First-principles data

Calculations on monoclinic Bi3Ge [Cm, #8] with DFT-PBE yield a ⟨d⟩ from the Ge site to its 3 NNs of 2.943 angstrom.